Y3CBi [P63/mmc] / SevenNet-l3i5 (machine-learned potential) / lowest zone-center optical phonon frequency (negative if imaginary) 42.31 cm⁻¹
Y3RhAlIn2Ge2 [Ama2, #40] / HSE06 / calculated E_gap 0.0 eV
Ti3MoCu2 [P4/mmm, #123], (1 1 0) slab, 6.7 Å thin film / PBEsol / WF 4.4 eV
Ta2Se3 [P2_1/m, #11], (0 1 0) slab, 6.7 Å thin film / HSE12 / mean density of states in a window of roughly ±0.2 eV centred on E_F 0.160 states/eV per atom